chlorine atom bound to the bare iridium(111) surface, adsorbate density 0.98 nm^-2 by rev-vdW-DF2 -> d<sub>min</sub>(Cl_ads-Ir_surf) 2.49 angstrom